4-layer-thick WSe₂ sheet with an AbA-BcB-CaC-AbA stacking arrangement, sites lettered from the bottom, anions in capitals, doped by two symmetric gates, carriers at 300 K, atoms held fixed by rev-vdW-DF2 with spin-orbit coupling (remark: not checked against measurements) -> layer-resolved hole fraction (layer 3 from the bottom, nh = 1×10¹³ cm⁻²) 0.27, layer-resolved hole fraction (layer 4 from the bottom, nh = 1×10¹³ cm⁻²) 0.46, layer-resolved hole fraction (layer 1 from the bottom, nh = 0.3×10¹³ cm⁻²) 0.03, layer-resolved hole fraction (layer 2 from the bottom, nh = 0.3×10¹³ cm⁻²) 0.15, layer-resolved hole fraction (layer 3 from the bottom, nh = 0.3×10¹³ cm⁻²) 0.28, layer-resolved hole fraction (layer 4 from the bottom, nh = 0.3×10¹³ cm⁻²) 0.54